Computed values

According to detailed balance with unit sticking on optB88-vdW//rev-vdW-DF2, cod adsorbed on Al-terminated θ-CuAl2(001) (cod: 1,5-cyclooctadiene) (remark: the same calculation in rev-vdW-DF2 missed its lab check on binding energies) has a base-10 logarithm of the desorption rate constant in s⁻¹ at 200 °C of 3.5, a base-10 logarithm of the desorption rate constant in s⁻¹ at 300 °C of 6.0 and a base-10 logarithm of the desorption rate constant in s⁻¹ at 400 °C of 7.7.
At the detailed balance with unit sticking on rev-vdW-DF2 level, RhCl3 adsorbed on the Rh (111) facet (remark: this method missed its lab check on binding energies; some starts fell apart, so it may be short-lived) shows a base-10 logarithm of the desorption rate constant in s⁻¹ at 200 °C of -34.0, a base-10 logarithm of the desorption rate constant in s⁻¹ at 300 °C of -25.0 and a base-10 logarithm of the desorption rate constant in s⁻¹ at 400 °C of -18.8.
At the detailed balance with unit sticking on rev-vdW-DF2 level, Al/Sc-terminated Al3Sc(111) with adsorbed Al(CH3)3 (remark: this method missed its lab check on binding energies) shows a base-10 logarithm of the desorption rate constant in s⁻¹ at 200 °C of 6.8, a base-10 logarithm of the desorption rate constant in s⁻¹ at 300 °C of 8.6 and a base-10 logarithm of the desorption rate constant in s⁻¹ at 400 °C of 9.9.
At the detailed balance with unit sticking on rev-vdW-DF2 level, CH3Br adsorbed on Mo(110) (remark: this method missed its lab check on binding energies) shows a base-10 logarithm of the desorption rate constant in s⁻¹ at 200 °C of 5.8, a base-10 logarithm of the desorption rate constant in s⁻¹ at 300 °C of 7.4 and a base-10 logarithm of the desorption rate constant in s⁻¹ at 400 °C of 8.5.
At the detailed balance with unit sticking on optB88-vdW//rev-vdW-DF2 level, CH3F adsorbate on Al3Ti(110), Al-terminated (remark: the same calculation in rev-vdW-DF2 missed its lab check on binding energies) shows a base-10 logarithm of the desorption rate constant in s⁻¹ at 200 °C of 12.0, a base-10 logarithm of the desorption rate constant in s⁻¹ at 300 °C of 12.3 and a base-10 logarithm of the desorption rate constant in s⁻¹ at 400 °C of 12.5.
According to detailed balance with unit sticking on optB88-vdW//rev-vdW-DF2, H2O on the Si/Ti-terminated C54 TiSi2(131) surface (a < b < c setting) (remark: the same calculation in rev-vdW-DF2 missed its lab check on binding energies) has a base-10 logarithm of the desorption rate constant in s⁻¹ at 200 °C of 3.8, a base-10 logarithm of the desorption rate constant in s⁻¹ at 300 °C of 5.7 and a base-10 logarithm of the desorption rate constant in s⁻¹ at 400 °C of 7.0.
According to detailed balance with unit sticking on r2SCAN+rVV10//rev-vdW-DF2, SiBrCl3 adsorbed on Si-terminated tetragonal WSi2(112) (remark: the same calculation in rev-vdW-DF2 missed its lab check on binding energies) has a base-10 logarithm of the desorption rate constant in s⁻¹ at 200 °C of 12.2, a base-10 logarithm of the desorption rate constant in s⁻¹ at 300 °C of 12.9 and a base-10 logarithm of the desorption rate constant in s⁻¹ at 400 °C of 13.3.
At the detailed balance with unit sticking on rev-vdW-DF2 level, SiH2I2 adsorbed on Si-terminated TiSi(210) (axes b < c < a) (remark: this method missed its lab check on binding energies; some starts fell apart, so it may be short-lived) shows a base-10 logarithm of the desorption rate constant in s⁻¹ at 200 °C of -4.6, a base-10 logarithm of the desorption rate constant in s⁻¹ at 300 °C of -0.9 and a base-10 logarithm of the desorption rate constant in s⁻¹ at 400 °C of 1.7.
According to detailed balance with unit sticking on r2SCAN+rVV10//rev-vdW-DF2, CH3CCH adsorbed on Al-terminated RuAl(100) (remark: the same calculation in rev-vdW-DF2 missed its lab check on binding energies; the program warned about an electronic state) has a base-10 logarithm of the desorption rate constant in s⁻¹ at 200 °C of 1.2, a base-10 logarithm of the desorption rate constant in s⁻¹ at 300 °C of 3.9 and a base-10 logarithm of the desorption rate constant in s⁻¹ at 400 °C of 5.8.
According to detailed balance with unit sticking on rev-vdW-DF2, SiI2 adsorbate on Mo3Si(110), Si-terminated (remark: this method missed its lab check on binding energies; some starts fell apart, so it may be short-lived) has a base-10 logarithm of the desorption rate constant in s⁻¹ at 200 °C of -13.6, a base-10 logarithm of the desorption rate constant in s⁻¹ at 300 °C of -8.3 and a base-10 logarithm of the desorption rate constant in s⁻¹ at 400 °C of -4.6.
At the detailed balance with unit sticking on RPBE//rev-vdW-DF2 level, single-atom Cl adsorbate on the Si termination of tetragonal MoSi2(112) (remark: the same calculation in rev-vdW-DF2 missed its lab check on binding energies) shows a base-10 logarithm of the desorption rate constant in s⁻¹ at 200 °C of -22.2, a base-10 logarithm of the desorption rate constant in s⁻¹ at 300 °C of -15.9 and a base-10 logarithm of the desorption rate constant in s⁻¹ at 400 °C of -11.5.
At the detailed balance with unit sticking on optB88-vdW//rev-vdW-DF2 level, NHNH adsorbed on the Ru (10-11) facet (remark: the same calculation in rev-vdW-DF2 missed its lab check on binding energies) shows a base-10 logarithm of the desorption rate constant in s⁻¹ at 200 °C of -16.8, a base-10 logarithm of the desorption rate constant in s⁻¹ at 300 °C of -10.8 and a base-10 logarithm of the desorption rate constant in s⁻¹ at 400 °C of -6.6.
According to detailed balance with unit sticking on optB88-vdW//rev-vdW-DF2, TaBr5 adsorbed on Al-terminated Al3Ta(110) (remark: the same calculation in rev-vdW-DF2 missed its lab check on binding energies) has a base-10 logarithm of the desorption rate constant in s⁻¹ at 200 °C of -6.9, a base-10 logarithm of the desorption rate constant in s⁻¹ at 300 °C of -2.7 and a base-10 logarithm of the desorption rate constant in s⁻¹ at 400 °C of 0.2.
At the detailed balance with unit sticking on r2SCAN+rVV10//rev-vdW-DF2 level, N/Ti-terminated TiN(100) with adsorbed H2O (remark: the same calculation in rev-vdW-DF2 missed its lab check on binding energies) shows a base-10 logarithm of the desorption rate constant in s⁻¹ at 200 °C of 8.4, a base-10 logarithm of the desorption rate constant in s⁻¹ at 300 °C of 9.5 and a base-10 logarithm of the desorption rate constant in s⁻¹ at 400 °C of 10.3.
At the detailed balance with unit sticking on rev-vdW-DF2 level, Al/Ni-terminated NiAl(110) with adsorbed AlF3 (remark: this method missed its lab check on binding energies) shows a base-10 logarithm of the desorption rate constant in s⁻¹ at 200 °C of -2.6, a base-10 logarithm of the desorption rate constant in s⁻¹ at 300 °C of 0.7 and a base-10 logarithm of the desorption rate constant in s⁻¹ at 400 °C of 3.1.
According to detailed balance with unit sticking on r2SCAN+rVV10//rev-vdW-DF2, Si-terminated HfSi(210) (lattice constants b < c < a) with adsorbed C2H6 (remark: the same calculation in rev-vdW-DF2 missed its lab check on binding energies) has a base-10 logarithm of the desorption rate constant in s⁻¹ at 200 °C of 10.2, a base-10 logarithm of the desorption rate constant in s⁻¹ at 300 °C of 11.0 and a base-10 logarithm of the desorption rate constant in s⁻¹ at 400 °C of 11.4.
At the detailed balance with unit sticking on optB88-vdW//rev-vdW-DF2 level, Ni/Si-terminated NiSi(111) with adsorbed SiCl2I2 (remark: the same calculation in rev-vdW-DF2 missed its lab check on binding energies) shows a base-10 logarithm of the desorption rate constant in s⁻¹ at 200 °C of 9.6, a base-10 logarithm of the desorption rate constant in s⁻¹ at 300 °C of 10.9 and a base-10 logarithm of the desorption rate constant in s⁻¹ at 400 °C of 11.7.
According to detailed balance with unit sticking on RPBE//rev-vdW-DF2, Si/Ti-terminated Ti5Si3(0001) with adsorbed SiClF3 (remark: the same calculation in rev-vdW-DF2 missed its lab check on binding energies; its magnetic state may differ from rev-vdW-DF2's; the program warned about an electronic state; some starts fell apart, so it may be short-lived) has a base-10 logarithm of the desorption rate constant in s⁻¹ at 200 °C of 9.2, a base-10 logarithm of the desorption rate constant in s⁻¹ at 300 °C of 10.5 and a base-10 logarithm of the desorption rate constant in s⁻¹ at 400 °C of 11.4.
At the detailed balance with unit sticking on optB88-vdW//rev-vdW-DF2 level, Hf/N-terminated HfN(100) with adsorbed HfCl4 (remark: the same calculation in rev-vdW-DF2 missed its lab check on binding energies; the program warned about an electronic state) shows a base-10 logarithm of the desorption rate constant in s⁻¹ at 200 °C of -29.2, a base-10 logarithm of the desorption rate constant in s⁻¹ at 300 °C of -21.0 and a base-10 logarithm of the desorption rate constant in s⁻¹ at 400 °C of -15.3.
According to detailed balance with unit sticking on RPBE//rev-vdW-DF2, Al(N(CH3)2)3 adsorbed on Al-terminated γ-TiAl(110) (remark: the same calculation in rev-vdW-DF2 missed its lab check on binding energies) has a base-10 logarithm of the desorption rate constant in s⁻¹ at 200 °C of 9.5, a base-10 logarithm of the desorption rate constant in s⁻¹ at 300 °C of 11.3 and a base-10 logarithm of the desorption rate constant in s⁻¹ at 400 °C of 12.5.
According to detailed balance with unit sticking on rev-vdW-DF2, atomic F adsorbed on Si-terminated PtSi(011) (axes b < a < c) (remark: this method missed its lab check on binding energies) has a base-10 logarithm of the desorption rate constant in s⁻¹ at 200 °C of -45.4, a base-10 logarithm of the desorption rate constant in s⁻¹ at 300 °C of -34.9 and a base-10 logarithm of the desorption rate constant in s⁻¹ at 400 °C of -27.6.
According to detailed balance with unit sticking on RPBE//rev-vdW-DF2, Co/Si-terminated CoSi2(110) with adsorbed SiCl2 (remark: the same calculation in rev-vdW-DF2 missed its lab check on binding energies) has a base-10 logarithm of the desorption rate constant in s⁻¹ at 200 °C of 1.6, a base-10 logarithm of the desorption rate constant in s⁻¹ at 300 °C of 4.2 and a base-10 logarithm of the desorption rate constant in s⁻¹ at 400 °C of 6.0.
At the detailed balance with unit sticking on optB88-vdW//rev-vdW-DF2 level, SiH2F2 adsorbed on the Ir (211) facet (remark: the same calculation in rev-vdW-DF2 missed its lab check on binding energies; some starts fell apart, so it may be short-lived) shows a base-10 logarithm of the desorption rate constant in s⁻¹ at 200 °C of 11.5, a base-10 logarithm of the desorption rate constant in s⁻¹ at 300 °C of 12.0 and a base-10 logarithm of the desorption rate constant in s⁻¹ at 400 °C of 12.3.
According to detailed balance with unit sticking on rev-vdW-DF2, BBr3 adsorbed on W(110) (remark: this method missed its lab check on binding energies; some starts fell apart, so it may be short-lived) has a base-10 logarithm of the desorption rate constant in s⁻¹ at 200 °C of 8.7, a base-10 logarithm of the desorption rate constant in s⁻¹ at 300 °C of 10.0 and a base-10 logarithm of the desorption rate constant in s⁻¹ at 400 °C of 10.8.